Computed values

[DFT (PBEsol)] LaNi2Ge2 [I4/mmm], (100) surface, 4.2 Å film: work function φ = 3.94 eV
[DFT (r2SCAN)] Pt2S2SeTe [Cm], (010) face, 7.5 Å thin film: work function φ = 5.19 eV
[DFT (PBEsol)] Si2CGe [P3m1], (11-20) face, 8.6 Å thin film: work function φ = 4.37 eV
[DFT (LDA)] Rh, (111) film, thickness ≈ 11 Å, Au substituted for the outermost Rh: work function φ = 5.57 eV